Q: What does self-consistent phonons (a learned potential corrected by r²SCAN, on DFT's structure as the potential relaxed it when warm) give for rhombohedral LaGaO3 (R-3c) (temperature: 800)?
A: The lowest static frequency in the superlattice at 800 K by SCPH in a potential corrected to r2SCAN is 58 cm⁻¹, the static frequency of the softest mode that doubles the cell at 800 K by SCPH in a potential corrected to r2SCAN is 62 cm⁻¹, the static frequency of the lowest optical mode at Γ at 800 K by SCPH in a potential corrected to r2SCAN is 58 cm⁻¹, the anharmonicity σ, with zero-point motion, at 800 K by SCPH in a potential corrected to r2SCAN is 0.34, the volume at 800 K by SCPH in a potential corrected to r2SCAN is 12.10 Å³ per atom and the vibrational free energy at 800 K by SCPH in a potential corrected to r2SCAN is -150.3 meV per atom.